Calculated properties

OH-terminated amorphous SiO2 (4.1 OH nm⁻²), reaction O-H* + Ru(PhEt)(Et-chd) → O-Ru(PhEt)(Et-chd·H)* (Ru(PhEt)(Et-chd) = (1-ethyl-1,4-cyclohexadiene)(ethylbenzene)ruthenium) at a full inhibitor layer of trimethoxy(propyl)silane (bound by Si(nPr)(OMe)3 + H* → SiC5H13O2* + CH4O; 2.8 per nm²), 1.45 nm² periodic slab, gas held at 10 Pa
functional: transition-state theory on r²SCAN+rVV10
remark: not checked against measurements; a structure isn't fully relaxed; crowded by its periodic images; from a constrained structure, not a true saddle; one patch of a glass that a learned potential made; the final products' energy is unknown; the slab has a lower form; with estimated vibrations
log10 of net reaction events per site per second at 150 °C, disregarding competing reactions: -68.2
log10 of net reaction events per site per second at 250 °C, disregarding competing reactions: -55.6
log10 of net reaction events per site per second at 350 °C, disregarding competing reactions: -47.0

amorphous InGaZnO4 quenched at 270 K/ps, O atom (neighbours Ga at 1.83 Å (which has 4 O), In at 2.20 Å (5 O), In at 2.26 Å (7 O), In at 2.41 Å (5 O); 3.68 Å from the defect) at an O vacancy holding one H (charge 0; as H on metal; the missing O was bonded to 1 In, 1 Ga and 2 Zn; nearest metals Zn at 1.7 Å, In at 2.1 Å, Ga at 2.3 Å, Zn at 2.4 Å and In at 3.4 Å)
functional: LAK on r²SCAN geometries
remark: not checked against measurements; a learned potential made the glass; it may ionize in a larger cell; this form is never the stable one in HSE06
¹⁷O Fermi contact term: -64.8 MHz
¹⁷O HFC tensor principal value of least magnitude: -55.3 MHz
¹⁷O hyperfine tensor eigenvalue of second-largest magnitude: -55.6 MHz
¹⁷O hyperfine tensor eigenvalue of greatest magnitude: -83.4 MHz

molybdenum (Im-3m, no. 229), sheared along [-1-11] on the (112) plane with hydrostatic pressure held at 8 GPa, remaining stresses relaxed, stress and strain referenced to the hydrostatically compressed crystal
functional: PBEsol
shear component of the Cauchy stress at an imposed shear strain of 19.2%: 17.4 GPa
shear component of the Cauchy stress at an imposed shear strain of 21%: 16.6 GPa

the gas-phase dissociation MeNHNH2 → N2H3 + CH3, parent molecule: methylhydrazine
functional: B2GP-PLYP-D3(BJ)//ωB97X-D3(BJ)
remark: not checked against measurements
BDE at 0 K: 2.66 eV